{"compound": "TaNbC2(11-20) surface", "space_group": "P-6m2", "system": "7.4 Å thin film", "method": "DFT (PBEsol)", "work function Φ [eV]": 4.18}
{"compound": "TiGeSi(1 1 0) surface", "space_group": "F222", "system": "4.2 Å thin film", "method": "DFT-LDA", "work function Φ [eV]": 3.95}
{"compound": "AgSe(1 1 0) surface", "space_group": "F-43m", "system": "6.2 Å thin film", "method": "DFT (PBE)", "work function Φ [eV]": 5.69}
{"compound": "HfNbC2", "space_group": "P4/mmm", "system": "(110) surface, 6.8 Å film", "method": "DFT (PBEsol)", "work function Φ [eV]": 3.44}